Computed values

We ran PBE+D3 on In2AlSb3 [I-4m2] and found that its elastic tensor component C44 is 29.44 GPa, its Poisson's ratio νH in the Hill approximation is 0.281, its Vickers hardness (empirical model) is 3.495 GPa, its longitudinal sound velocity vl (polycrystalline) is 3.862 km/s, its aggregate shear-wave velocity VS is 2.133 km/s and its elastic Debye temperature θD is 218.8 K. When ordered MgS₀.₅Se₀.₅ [P-4m2] is calculated with PET-OMAD-S+D3(BJ) (machine-learned potential), the Voigt–Reuss–Hill shear modulus is 13.15 GPa, the modulus of elasticity (Hill average) is 36.53 GPa, the elastic tensor component C11 is 78.55 GPa, the elastic tensor component C12 is 36.62 GPa, the elastic tensor component C13 is 49.90 GPa and the elastic tensor component C33 is 62.10 GPa. When ordered Mg₀.₄Cd₀.₆O [Imm2] is calculated with GGA-PBEsol, the formation energy from the elements is -1.67 eV atom⁻¹. When Mg₃Ti₂O₇ [Cmc2₁] ((001) in-plane biaxial strain of +1.2%) is calculated with PET-MAD-S 1.6 (machine-learned potential), the atomic volume is 10.2 Å³ per atom.